Calculated properties

rev-vdW-DF2 predicts that the reaction RuCp2* → Ru(Cp)* + (Cp)* on Al-terminated RuAl(100) precovered with 3.1 CH3CH(CH2)CH3 per nm² (slab cell with a surface area of 1.61 nm²) (remark: this method missed its lab check on clean surfaces' barriers; DFT didn't follow the whole path; the clean surface's value is doubtful) has a transition-state energy relative to that on the clean surface, both referenced to the gas phase of 1.02 eV.
ωB97M-V/SMD//B3LYP-D4 gives aqueous NH2O⁻ cleavage of edge-site SiH-H (Si-H bond) on a 10-atom Si cage with H capping as on a (100) face, a cluster model of silicon (1 M etchant, 3 more waters treated explicitly, associative channel) (remark: this method missed its lab check) a gas-phase electronic component of the free-energy barrier at 25 °C of -41.1 kJ mol⁻¹, a continuum solvation contribution to the Gibbs energy of activation at 25 °C of 49.9 kJ mol⁻¹, a ZPE contribution to ΔG‡ at 25 °C of -0.3 kJ mol⁻¹, a finite-temperature enthalpy correction to the Gibbs free energy barrier (without ZPVE) at 25 °C of 0.0 kJ mol⁻¹ and a -TΔS term in the Gibbs free energy barrier at 25 °C of 56.9 kJ mol⁻¹.
LC-ωPBE-D3(BJ)/SMD//B3LYP-D4 predicts that the Si(SiH3)3–Br + HF reaction in water (Si–Br cleavage, cluster model of Si following a halogen etch) (1 further explicit water, etchant at 1 mol/L, associative path) (remark: this method missed its lab check; the change with temperature is unreliable) has a decadic logarithm of the Eyring–Polanyi rate per bond in s⁻¹ at 80 °C with etchant at 1 mol dm⁻³ of 5.5.
HSE06+D3(BJ)//r2SCAN+rVV10 predicts that a 6-atom Re nanocluster on a bare rutile TiO2(110) support (unreacted with the surface) (remark: the same calculation in r2SCAN+rVV10 missed its lab check; the program warned about an electronic state; depends on the slab's thickness) has an energy difference between heaped or upright and flat-lying structures (former minus latter) of -1.81 eV.
HSE06 on r2SCAN geometries gives an O atom (neighbours Ga at 1.88 Å (which has 3 O), Zn at 1.93 Å (4 O), Zn at 2.00 Å (5 O), Zn at 2.09 Å (4 O); 2.92 Å from the defect) at an O vacancy holding one H (charge 0; as H on metal; the missing O was bonded to 1 Ga and 2 Zn; nearest metals Zn at 1.7 Å, Ga at 1.9 Å, Zn at 2.3 Å, Zn at 3.2 Å and Zn at 3.4 Å) in amorphous gallium-zinc oxide (1:2 Ga:Zn) (remark: not checked against measurements; a learned potential made the glass; it may ionize in a larger cell; this form is never the stable one in HSE06) a contact hyperfine parameter for O-17 of -66.6 MHz, a principal value of A(¹⁷O) with the smallest magnitude of -57.0 MHz, an oxygen-17 principal hyperfine parameter A of intermediate magnitude of -57.5 MHz and a largest-magnitude principal component of the oxygen-17 hyperfine interaction of -85.3 MHz.
optB88-vdW//rev-vdW-DF2 predicts that the reaction Mo(N(CH3)2)4(g) → Mo(s) + 8/3 CH3NCH2(g) + 2/3 N2(g) + 8/3 CH4(g) (remark: this method missed its lab check, putting depositions too far uphill) has a ΔE_elec of reaction of 0.33 eV, a free energy of reaction, ΔG_r, at 200 °C and a partial pressure of 1 bar for each gas of -3.61 eV, a free energy of reaction, ΔG_r, at 300 °C and a partial pressure of 1 bar for each gas of -4.34 eV and a free energy of reaction, ΔG_r, at 400 °C and a partial pressure of 1 bar for each gas of -5.07 eV.
TASK gives interstitial O near the interface of amorphous Al2O3 on amorphous In3GaZn2O8 (0.3 Å into the amorphous Al2O3 from interface 1, bonded to 3 Al at charge 0, bonded to 3 Al + 1 In at charge -2) (remark: one site in one model; the defect moves or rebonds away from this site; the same calculation in HSE06 missed its lab check) a 0/-2 CTL referenced to the VBM of amorphous In3GaZn2O8 of 0.59 eV.
HSE06 ΔSCF on r2SCAN+rVV10 geometries predicts that a surface Si atom (bonded to 3 N, and to Cl of the adsorbate; 0.4 Å above the adsorbate-free surface's top heavy atom; one of 2 alike) beside intact adsorbed HfCl4 on pristine (10-10) facet of β-phase Si3N4 (adsorbed at a surface density of 0.76 × 10¹⁴ per cm²) (remark: its lab check passed, but had no case like this; partly dissociated, with a bond stretched by over 18%; at best metastable, as a reacted form is lower) has a Si 2p3/2 core-level binding energy (CLBE, from the surface's pre-adsorption vacuum level, aligned to one measured peak) of 108.55 eV and a ΔBE(Si 2p3/2) vs. the substrate peak of 1.11 eV.
ωB97M-V/SMD//B3LYP-D4 with no outer waters predicts that the aqueous conversion of [Zn(C3H4N2)3(H2O)3]²⁺ (octahedral, singlet, ligand bound by 3 ring N, protonated at ring N ×3) to [Zn(C3H4N2)3(H2O)2]²⁺ (trigonal bipyramidal, singlet, ligand bound by 3 ring N, protonated at ring N ×3) (balanced by liquid water; ligand, in any protonation state: imidazole) (remark: not checked against measurements) has a change in standard Gibbs free energy at 25 °C of -10.8 kJ mol⁻¹.
rev-vdW-DF2 gives O* on Rh(211) with 5.6 pre-adsorbed O* per nm² (slab cell with a surface area of 1.78 nm²) (remark: this method missed its lab check on clean surfaces; the layer rearranges into a higher form than its reference, and a lower one may exist) a reaction energy of formation from gaseous H2O and gaseous H2 of 0.81 eV.
PBEsol on rescaled r2SCAN geometries predicts that B diffusing interstitially in iridium oxide in P42/mnm, tetragonal (remark: not checked against measurements) has a classical energy barrier to three-dimensional migration (no ZPE) of 2.77 eV and a 3D diffusion barrier with r2SCAN zero-point correction of 2.74 eV.
r2SCAN on r2SCAN+rVV10 geometries gives a substrate-free ZrO2 film 6 cation layers thick, cut parallel to the (010) plane of the non-polar Pbcn crystal (planes indexed using lattice constants 5.0, 5.6, 5.2 Å, after adsorption of 1 H2O on each face of the 26 Å² cell) (remark: the same calculation in r2SCAN+rVV10 missed its lab check; the Pbcn crystal isn't quite a minimum; it may have no barrier to the lower form; only metastable) a surface energy per unit area (mean of both faces, relative to the crystal and free H2O at 0 K) of 0.58 J/m^2.
DFT (LDA) gives Y,Nb-codoped polar orthorhombic ZrO2 (Pca2₁) with 6.25% Y and 6.25% Nb on the cation sites (uniform cation-plane-crossing switching path through Pbcm (oxygen crosses), (001) film, ε_biax = +2%, one quasirandom Zr28Y2Nb2O64 cell) (remark: not checked against measurements) an energy barrier to polarisation reversal, ΔE_b of 124.4 meV per formula unit, an energy of the switched state relative to the initial state, with the dopant sites unchanged of 0.2 meV per formula unit and a spontaneous polarisation along c, taken as half the switched charge of 68.0 μC cm⁻².
r2SCAN+rVV10 gives the removal of one surface atom as CF4(g) on diamond(111), with one H on each top C atom, after replacing 4.6 H per nm² by F (0.88 nm² slab cell) (remark: not checked against measurements; an upper bound; its electronic state is in doubt) a lowest-energy removal cost among the sites examined, any ligands taken off the surface of 10.36 eV.
binary-encounter-Bethe (BEB) theory on Hartree-Fock orbitals with an ωB97M-V threshold gives gaseous FeOBr (name: bromooxoiron) (remark: not checked against measurements; its ionization threshold is unsure) an electron-impact ionisation rate coefficient for Maxwellian electrons at kT = 2 eV of 2e-16 m³/s.
optB88-vdW//rev-vdW-DF2 gives Al(CH3CH(CH2)CH3)3Br/Al-terminated D0₂₃-ZrAl3(110) (remark: the same calculation in rev-vdW-DF2 missed its lab check) a formation energy relative to Al(s), HBr(g), CH4(g) and H2(g) of 4.39 eV.
ωB97X-D3(BJ) gives the gas-phase insertion Ni(tmeda)Cl2 + SiCl2 → Ni(SiCl3)(tmeda)Cl (tmeda: tetramethylethylenediamine) (remark: a ground state's spin is unsure) a Ni···Cl separation in the product after cleavage of this bond of 3.82 angstrom, a BO_Mayer(Ni–Cl) of the broken bond in the product of 0.03, a newly formed Ni–Si bond distance in the product of 2.34 angstrom, a Mayer bond order of the product's new nickel–silicon bond of 0.89, a newly formed Si–Cl bond distance in the product of 2.10 angstrom and a Mayer bond order of the product's new silicon–chlorine bond of 1.02.
DFT-r2SCAN gives an O atom (bonded to 2 In and 3 Zn; 3.83 Å from the defect) at interstitial H (charge -1; as a hydroxyl; nearest metals Zn at 2.3 Å, Zn at 2.3 Å, Zn at 2.6 Å, In at 2.6 Å and In at 2.6 Å) in amorphous indium-zinc oxide (1:5 In:Zn) (remark: such values missed their lab check; a learned potential made the glass; metals trap two of the electrons, and in HSE06 such forms are almost never as stable as charge +1) a ¹⁷O quadrupole coupling C_Q (eQV_zz/h) of 2.25 MHz and an EFG asymmetry parameter η of 0.28.
rev-vdW-DF2 gives an ordered monolayer of the phosphonic acid C12H27O3P (R-PO(OH)2 → RPO3H* + H*, R = dodecyl, H* on a surface anion) on bare rutile GeO2(110) (2.8 molecules per nm², 1 per cell) (remark: this kind of calculation missed its lab check; sensitive to the slab's thickness; such tilts were far too large) a θ_tilt of the chains (vs surface normal) of 59 degrees.
r2SCAN+rVV10 predicts that a shorted metal-ferroelectric-metal structure of Pca2_1 ZrO2(001) with Ti-terminated TiN(111) as top and bottom electrodes (8 cation planes thick, rock-salt TiN strained to fit the film, abrupt single-domain model, polarization counted from cubic fluorite, with 1/2 F added for each outermost cation at its top interface, polarized toward the top interface) (remark: the same calculation in HSE06 missed its lab check) has a Φ_n (P pointing away from the interface) of 0.87 eV, an electron SBH at the interface on the head side of the polarization vector of 0.83 eV, a hole barrier height for polarization directed away from the interface of 3.57 eV and a depth of the valence-band maximum below the electrode Fermi level (P toward the interface) of 3.60 eV.
RPBE at r2SCAN's lattice gives Si on Ga's site next to Si on Ga's site in zinc-blende GaP in F-43m (charge +1, C2v symmetry) a ⟨d(Si–P)⟩ (other Si of the defect pair, 4 neighbors, 64-site cell, 1 k-point) of 2.284 angstrom and a mean separation of one of the defect's two silicon atoms from 4 neighbouring phosphorus atoms in a cell of 64 lattice sites sampled at one k-point of 2.284 angstrom.
LAK on r2SCAN geometries gives an O atom (bonded to 3 Ga; 3.28 Å from the defect) at an O vacancy (charge +2; the missing O was bonded to 2 Ga and 1 Zn; nearest metals Zn at 1.5 Å, Ga at 2.1 Å, Ga at 2.9 Å, Zn at 3.1 Å and Ga at 3.3 Å) in amorphous gallium-zinc oxide (1:1 Ga:Zn) (remark: such values missed their lab check; a learned potential made the glass; includes a lasting rearrangement of the glass) a ¹⁷O quadrupole coupling C_Q (eQV_zz/h) of 5.31 MHz.
DFT-r2SCAN predicts that vanadium diffusion by exchange with a vacancy in nickel monoaluminide in Pm-3m, cubic (on the Ni sublattice, in a pair with one Ni vacancy) (remark: not checked against measurements) has a vacancy–solute binding energy, positive for attraction of 0.12 eV.
DFT-r2SCAN gives a Si vacancy with added 3 H near the interface of amorphous SiO2 on amorphous InGaZnO4 (1.8 Å into the amorphous SiO2 from interface 1) (remark: one site in one model; includes a wider rearrangement of the stack; the same calculation in HSE06 missed its lab check) a +3/+1 CTL referenced to the VBM of amorphous InGaZnO4 of 0.02 eV.